N-vacancy defect near the interface between Si3N4 and GaN(1-100) (3.5 Å deep in the a-Si3N4 layer measured from interface 2, bonded to 3 Si) was studied in HSE06 hybrid DFT (remark: one site in one model; the defect moves or rebonds away from this site; this method missed its lab check), where its transition level above valence band of GaN (+1/-1) equals 3.18 eV, its transition level below conduction band of GaN (+1/-1) equals 0.03 eV, its transition level above valence band of amorphous Si3N4 (+1/-1) equals 2.23 eV and its transition level below conduction band of amorphous Si3N4 (+1/-1) equals 2.21 eV.
an interstitial H atom near the interface of SiO2 with GaN(1-100) (d = 3.3 Å from interface 1 into a-SiO2, bonding: 1 O (q = +1), 1 Si (q = -1)) was studied in r2SCAN meta-GGA (remark: one site in one model; one charge is only metastable; its depth differs with its charge; the same calculation in HSE06 missed its lab check), where its transition level above valence band of GaN (+1/0) equals 4.16 eV and its transition level above valence band of GaN (+1/-1) equals 2.57 eV.